Simulation summary

GGA-PBEsol predicts that antifluorite disodium telluride has a change of the gap with temperature near 300 K at a fixed lattice of -0.641 meV/K, an electronic permittivity in PBEsol of 4.5, a static permittivity in PBEsol of 7.9 and a mean energy of the polar phonons in PBEsol of 22 meV.
GGA-PBEsol predicts that half-Heusler LiMgP (F-43m, no. 216) has a change of the gap with temperature near 300 K at a fixed lattice of -0.263 meV/K, an electronic permittivity in PBEsol of 7.5, a static permittivity in PBEsol of 12.4 and a mean energy of the polar phonons in PBEsol of 49 meV.
GGA-PBEsol predicts that antifluorite dilithium telluride (Fm-3m, no. 225) has a change of the gap with temperature near 300 K at a fixed lattice of -0.426 meV/K, an electronic permittivity in PBEsol of 5.1, a static permittivity in PBEsol of 8.6 and a mean energy of the polar phonons in PBEsol of 41 meV.
GGA-PBEsol predicts that strontium diiodide (SrI2) (P-3m1, no. 164) has a change of the gap with temperature near 300 K at a fixed lattice of -0.544 meV/K, an electronic permittivity in PBEsol of 3.6, a static permittivity in PBEsol of 5.8 and a mean energy of the polar phonons in PBEsol of 18 meV.
GGA-PBEsol predicts that bismuth tellurium iodide (BiTeI) (P3m1, no. 156) has a change of the gap with temperature near 300 K at a fixed lattice of -0.208 meV/K, an electronic permittivity in PBEsol of 12.4, a static permittivity in PBEsol of 26.4 and a mean energy of the polar phonons in PBEsol of 13 meV. In the lab, it shows an electronic permittivity of 19 (in the basal plane).
GGA-PBEsol gives K2PdF4 (P4/mmm) a change of the gap with temperature near 300 K at a fixed lattice of -2.060 meV/K, an electronic permittivity in PBEsol of 2.4, a static permittivity in PBEsol of 4.8 and a mean energy of the polar phonons in PBEsol of 30 meV.
GGA-PBEsol gives B2 caesium iodide a change of the gap with temperature near 300 K at a fixed lattice of -1.137 meV/K, an electronic permittivity in PBEsol of 3.3, a static permittivity in PBEsol of 7.1 and a mean energy of the polar phonons in PBEsol of 10 meV. In the lab, it shows an electronic permittivity of 3 (CsCl type, infrared reflectivity oscillator fit) and a static permittivity of 6.49 (temperature doubtful, printed as about 20 K).